{"formula": "gaseous AsH2(OiPr)", "case": "name: isopropoxyarsine", "xc": "PBE0-D3(BJ)//ωB97X-D3(BJ)", "remark": "not checked against measurements; the ion is at best metastable", "IE_ad [eV]": 8.76, "adiabatic electron affinity (AEA) [eV]": -0.23, "vertical detachment energy of the anion [eV]": 1.06}